First-principles data

[sX-LDA] monoclinic BiGeSbSe4 (space group #6), Pm-ordered, unlike-pair fraction 56% (remark: doubtful: it includes the strain energy of another functional's geometry): energy relative to the Pm order with 67% unlike pairs = -3.497 meV/atom
[rMS-RPBEl] monoclinic ordered Ag4Al1.5Ga1.5 (space group #6), Pm-ordered, unlike-pair fraction 58% (remark: doubtful: it includes the strain energy of another functional's geometry): energy relative to the Pm order with 67% unlike pairs = 0.562 meV/atom